gaseous Ti(NMe2)3(O2CH); PBE0-D3(BJ); dipole moment of the molecule, μ 1.07 D; orbital energy of the HOMO -6.17 eV; calculated frontier orbital energy gap 5.34 eV; zero-point vibrational correction 707.3 kJ mol⁻¹; entropy at 298 K and standard pressure 582 J/(mol K); harmonic vibrational frequency of the most intense IR band 2976 cm^-1
gaseous Nb(SH)2, name: bis(sulfanyl)niobium; ωB97M-V without VV10//ωB97X-D3(BJ); permanent dipole moment (PDM) 2.68 D
gaseous SiI3OCH(CH2N(CH3)2)(CH3); PBE0-D3(BJ); static dipole moment 3.49 D; E(HOMO) -6.62 eV; calculated HOMO-LUMO gap (E_LUMO − E_HOMO) 4.88 eV; vibrational energy at 0 K 463.0 kJ mol⁻¹; entropy S°(T) at T = 298 K 548 J/(mol K)
two-atom system of uncharged B and Fe in free space, lowest electronic state found, positive when Fe carries the partial positive charge; scalar-relativistic r²SCAN; μ(R = 0.35 Å) -2.28 D; μ(R = 0.4 Å) -2.66 D; μ(R = 0.45 Å) -2.97 D; μ(R = 0.5 Å) -3.22 D; μ(R = 0.6 Å) -3.43 D; μ(R = 0.7 Å) -2.84 D
two-atom system of uncharged O and Ag in free space, lowest electronic state found, positive when Ag carries the partial positive charge; scalar-relativistic r²SCAN; μ(R = 0.5 Å) -1.55 D; μ(R = 0.6 Å) -1.65 D; μ(R = 0.7 Å) -2.19 D; μ(R = 0.8 Å) -2.51 D; μ(R = 0.9 Å) -2.40 D; μ(R = 1 Å) -1.84 D
gaseous Ca(nacnac)2, nacnac: N,N'-dimethyl-2,4-pentanediiminato; PBE0-D3(BJ); dipole moment of the molecule, μ 0.01 D; orbital energy of the HOMO -4.98 eV; calculated frontier orbital energy gap 4.46 eV; zero-point vibrational correction 1010.2 kJ mol⁻¹; entropy at 298 K and standard pressure 680 J/(mol K); harmonic vibrational frequency of the most intense IR band 1544 cm^-1
gaseous AlI3; PBE0-D3(BJ); dipole moment of the molecule, μ 0.00 D; orbital energy of the HOMO -7.75 eV; calculated frontier orbital energy gap 5.80 eV; zero-point vibrational correction 7.8 kJ mol⁻¹; entropy at 298 K and standard pressure 366 J/(mol K); harmonic vibrational frequency of the most intense IR band 433 cm^-1
gaseous ZrCl3(O2CH); PBE0-D3(BJ); dipole moment of the molecule, μ 2.96 D; orbital energy of the HOMO -9.28 eV; calculated frontier orbital energy gap 6.61 eV; zero-point vibrational correction 72.2 kJ mol⁻¹; entropy at 298 K and standard pressure 418 J/(mol K); harmonic vibrational frequency of the most intense IR band 1599 cm^-1
gaseous BCl2(OH2), name: aquadichloroboron; ωB97M-V without VV10//ωB97X-D3(BJ); permanent dipole moment (PDM) 4.48 D
gaseous InH(NH3), name: amminehydridoindium; ωB97M-V without VV10//ωB97X-D3(BJ); permanent dipole moment (PDM) 3.76 D
two-atom system of uncharged Cr and Pt in free space, lowest electronic state found, positive when Pt carries the partial positive charge; scalar-relativistic r²SCAN; μ(R = 1.3 Å) 0.62 D; μ(R = 1.4 Å) 0.43 D; μ(R = 1.5 Å) -0.05 D; μ(R = 1.6 Å) -0.55 D; μ(R = 1.8 Å) -1.68 D; μ(R = 2 Å) -2.80 D
gaseous ZrH3Cl, name: chlorotrihydridozirconium; ωB97M-V without VV10//ωB97X-D3(BJ); permanent dipole moment (PDM) 0.60 D
gaseous MoO(NH2NH)(OH)F2; ωB97X-D3(BJ); electric dipole magnitude 5.82 D
gaseous Ir(CH2CHCH2)(CO)3; ωB97X-D3(BJ); electric dipole magnitude 1.85 D
two-atom system of uncharged Sc and Xe in free space, lowest electronic state found, positive when Xe carries the partial positive charge; scalar-relativistic r²SCAN; μ(R = 0.6 Å) -1.51 D; μ(R = 0.7 Å) -3.00 D; μ(R = 0.8 Å) -1.92 D; μ(R = 0.9 Å) -1.15 D; μ(R = 1 Å) 0.47 D; μ(R = 1.1 Å) 1.37 D
gaseous MgBr2; PBE0-D3(BJ); dipole moment of the molecule, μ 0.00 D; orbital energy of the HOMO -8.43 eV; calculated frontier orbital energy gap 6.54 eV; zero-point vibrational correction 5.4 kJ mol⁻¹; entropy at 298 K and standard pressure 292 J/(mol K); harmonic vibrational frequency of the most intense IR band 527 cm^-1